First-principles data

Calculations on tungsten phosphide (space group P63mc) with PW91 yield a density of states within about 0.2 eV of the Fermi energy of 0.649 states/eV per atom, an avg. Fermi velocity v_F of 4.600 10⁵ m/s and an energy per atom referenced to the WC-type structure of 514.8 meV atom⁻¹.

Calculations on zirconium dioxide (space group Pca21) with GGA-PBE (remark: without LO-TO splitting) yield a highest-frequency Γ mode without LO–TO splitting of 698 1/cm. In experiments on ZrO2 (monoclinic, P21/c), the highest zone-centre phonon is 757 cm⁻¹ (highest Raman-active mode, Raman spectroscopy).

With GGA-PBEsol, we obtain for YZr2Ni3Al3 (space group Amm2) a density of states within about 0.4 eV of the Fermi energy of 0.592 states/eV per atom.

With GGA-PBEsol, we obtain for Si2CSn (space group Pmm2) (3 GPa) a density of states within about 0.2 eV of the Fermi energy of 0.248 states/eV per atom and an avg. Fermi velocity v_F of 8.732 10⁵ m/s.

Calculations on Fe9CoPtPd (space group Pm) with EAM (force field) yield a lowest optical-branch frequency at the BZ center (negative for an imaginary mode) of 90.66 1/cm.

With GGA-PBE, we obtain for HfRhGe (space group P-62m) (under uniaxial strain of +2% in the [0001] direction) a density of states within about 0.2 eV of the Fermi energy of 0.621 states/eV per atom, a strain energy of 2.466 meV atom⁻¹ and a uniaxial tensile stress (negative in compression) of 2.492 GPa.

With GGA-PBEsol, we obtain for GaBN2 (space group P-4m2) (remark: without LO-TO splitting) a highest-frequency Γ mode without LO–TO splitting of 935 1/cm.

With PET-MAD-S 1.6+D3(BJ) (machine-learned potential), we obtain for In4SbAs3 (space group P-43m) a ΔE_f of -0.31 eV atom⁻¹.